Computed values

RPA+rSE@PBEsol//r2SCAN+rVV10 run on AlMe2Cl adsorbed on diamond(111), with one H on each top C atom, coverage 1.14 per nm², intact (remark: not checked against measurements; counts from the monomer, though the vapour can be largely dimers) finished: Ead (negative values indicate attraction to the surface) = -0.40 eV
optB88-vdW//rev-vdW-DF2 run on surface-bound CH3CH(CH3)NCH2 on silicon-terminated CoSi2(111) (remark: the same calculation in rev-vdW-DF2 missed its lab check) finished: adsorption energy, with more negative values meaning stronger binding = -1.50 eV, formation energy referenced to gas-phase CH4, NH3 and H2 = 2.62 eV
HSE06-D3//r2SCAN+rVV10 run on InMe3 adsorbed on Si0.5Ge0.5(100)-(2×1), with one H on each dimer atom, coverage 0.82 per nm², intact (remark: not checked against measurements; one random arrangement of the alloy; at best metastable, as a reacted form is lower in r2SCAN+rVV10) finished: Ead (negative values indicate attraction to the surface) = -0.67 eV
HSE06-D3//r2SCAN+rVV10 run on N2H4 precursor or reactant on a fluorinated α-Al2O3(0001) surface with 15.3 bridging fluorine atoms per nm², coverage 0.73 per nm², intact (remark: not checked against measurements) finished: Ead (negative values indicate attraction to the surface) = -0.26 eV